DFT results

We ran RPBE on Ir at the bcc Mo Σ9 (221)[1-10] symmetric tilt GB (one solute per 0.89 nm² of boundary area) (remark: the same calculation in r2SCAN missed its lab check) and found that its lowest segregation energy, referenced to a substitutional site in bulk Mo (negative values favour segregation) is -1.57 eV.